Q: What does PBEsol give for GaBP2 (P3m1) (+3% biaxial strain in the (0001) plane, other dimensions held)?
A: The E(ε) − E(0) is 21.19 meV/atom and the average in-plane stress (σ_xx + σ_yy)/2 (tensile > 0) is 7.154 GPa.

Task: estimate the MS2 result for Ge3Si (P-4m2, tetragonal) (under uniaxial strain of +1.5% in the [001] direction).
Answer: E(ε) − E(0) 1.606 meV/atom and tension-positive uniaxial stress 1.668 GPa

Task: estimate the Tersoff (force field) result for zinc-blende GaAs (-1.2% (001) biaxial strain).
Answer: E(ε) − E(0) 2.812 meV/atom and average in-plane stress (σ_xx + σ_yy)/2 (tensile > 0) -1.692 GPa

Q: What does r²SCAN give for NaNCO (R3m) (+2% biaxial strain in the (11-20) plane, other dimensions held)?
A: The E(ε) − E(0) is 2.795 meV/atom and the average in-plane stress (σ_xx + σ_yy)/2 (tensile > 0) is 1.767 GPa.

Task: estimate the PBE result for SnSi3 (P3m1, trigonal) (-2% (0001) biaxial strain).
Answer: E(ε) − E(0) 10.00 meV/atom and average in-plane stress (σ_xx + σ_yy)/2 (tensile > 0) -3.462 GPa

Q: What does revPBE+D3(BJ) give for Ga-I (+1% strain along the [100] axis, no transverse cell relaxation) (remark: doubtful)?
A: The E(ε) − E(0) is 0.381 meV/atom.

Q: What does Vashishta (force field) give for zinc-blende InP (-0.5% (001) biaxial strain)?
A: The E(ε) − E(0) is 0.378 meV/atom and the average in-plane stress (σ_xx + σ_yy)/2 (tensile > 0) is -0.482 GPa.

Q: What does PBE+D3 give for GaAlSb2 (P-4m2, tetragonal) (+2.4% biaxial strain in (001), no Poisson relaxation)?
A: The E(ε) − E(0) is 11.87 meV/atom and the average in-plane stress (σ_xx + σ_yy)/2 (tensile > 0) is 2.495 GPa.

Task: estimate the rigid-ion Morse (force field) result for rutile GeO2 (P42/mnm) (+0.5% biaxial strain in the (001) plane).
Answer: E(ε) − E(0) 0.726 meV/atom and average in-plane stress (σ_xx + σ_yy)/2 (tensile > 0) 2.436 GPa

Task: estimate the PET-OMAD-S (machine-learned potential) result for MgO (Fm-3m, cubic) (+2% biaxial strain in (111), no Poisson relaxation).
Answer: E(ε) − E(0) 9.265 meV/atom and average in-plane stress (σ_xx + σ_yy)/2 (tensile > 0) 7.455 GPa

Task: estimate the PET-OMat-S+D3(BJ) (machine-learned potential) result for zinc-blende BN (+3% biaxial strain in (001), no Poisson relaxation).
Answer: E(ε) − E(0) 29.18 meV/atom and average in-plane stress (σ_xx + σ_yy)/2 (tensile > 0) 25.36 GPa

Q: What does MACE-MPA-0 (machine-learned potential) give for AlB3N4 (P-4m2, tetragonal) (-0.75% (100) biaxial strain)?
A: The E(ε) − E(0) is 1.765 meV/atom and the average in-plane stress (σ_xx + σ_yy)/2 (tensile > 0) is -5.454 GPa.

Q: What does PET-OMAD-S (machine-learned potential) give for L12 LaPd3 (Pm-3m) (-3.6% biaxial strain in the (001) plane, other dimensions held)?
A: The E(ε) − E(0) is 82.44 meV/atom and the average in-plane stress (σ_xx + σ_yy)/2 (tensile > 0) is -18.16 GPa.

Q: What does rVV10 give for KTaO3 (Pm-3m) (-4.5% uniaxial strain along [001])?
A: The E(ε) − E(0) is 38.64 meV/atom and the tension-positive uniaxial stress is -22.39 GPa.

Q: What does r²SCAN give for zinc-blende AlP (-2% (001) biaxial strain)?
A: The E(ε) − E(0) is 7.443 meV/atom and the average in-plane stress (σ_xx + σ_yy)/2 (tensile > 0) is -2.965 GPa.

Q: What does rigid-ion Morse (force field) give for antifluorite Li2O (-3% biaxial strain in (001), no Poisson relaxation)?
A: The E(ε) − E(0) is 14.18 meV/atom and the average in-plane stress (σ_xx + σ_yy)/2 (tensile > 0) is -9.931 GPa.